Calculated properties

compound, space group, functional, result
Bi2LuNaCs2, Ibam, r2SCAN+rVV10, mean Bader basin volume (Cs) 44.3 Å³; mean Bader basin volume (Na) 11.4 Å³; mean Bader basin volume (Lu) 20.3 Å³; mean Bader basin volume (Bi) 64.5 Å³
AlBa3P3, Pnma, r2SCAN+rVV10, mean Bader basin volume (Ba) 28.4 Å³; mean Bader basin volume (Al) 8.3 Å³; mean Bader basin volume (P) 38.3 Å³
GGG (Ga5Gd3O12), -, r²SCAN, mean Bader basin volume (Gd) 13.8 Å³; mean Bader basin volume (Ga) 8.1 Å³; mean Bader basin volume (O) 12.9 Å³
PtYCa, P-62m, r²SCAN, mean Bader basin volume (Ca) 15.2 Å³; mean Bader basin volume (Y) 18.6 Å³; mean Bader basin volume (Pt) 43.2 Å³
ordered K0.5Na0.5GeBr3, C2/c, r2SCAN+rVV10, mean Bader basin volume (K) 22.1 Å³; mean Bader basin volume (Na) 11.1 Å³; mean Bader basin volume (Ge) 21.5 Å³; mean Bader basin volume (Br) 38.3 Å³
BiNi2Sc2, P4/mbm, r²SCAN, mean Bader basin volume (Sc) 11.2 Å³; mean Bader basin volume (Ni) 18.7 Å³; mean Bader basin volume (Bi) 28.2 Å³
ThPS, P4/nmm, r²SCAN, mean Bader basin volume (Th) 20.0 Å³; mean Bader basin volume (P) 20.6 Å³; mean Bader basin volume (S) 24.3 Å³
In3CuMg2, Cmcm, r²SCAN, mean Bader basin volume (Mg) 7.1 Å³; mean Bader basin volume (Cu) 22.0 Å³; mean Bader basin volume (In) 30.4 Å³
Cu5Ge2Te7, C2, r2SCAN+rVV10, mean Bader basin volume (Cu) 16.5 Å³; mean Bader basin volume (Ge) 21.2 Å³; mean Bader basin volume (Te) 34.1 Å³
Al2AuIr2NiTi2, P-4m2, r²SCAN, mean Bader basin volume (Ti) 9.2 Å³; mean Bader basin volume (Ni) 14.2 Å³; mean Bader basin volume (Ir) 24.5 Å³; mean Bader basin volume (Au) 20.6 Å³; mean Bader basin volume (Al) 6.3 Å³
Hf3Zr3GeSb2, P-62m, r²SCAN, mean Bader basin volume (Hf) 18.0 Å³; mean Bader basin volume (Zr) 17.8 Å³; mean Bader basin volume (Ge) 23.7 Å³; mean Bader basin volume (Sb) 30.6 Å³
CsH2ClF8, P-1, r²SCAN, mean Bader basin volume (Cs) 35.8 Å³; mean Bader basin volume (H) 1.2 Å³; mean Bader basin volume (Cl) 7.6 Å³; mean Bader basin volume (F) 16.7 Å³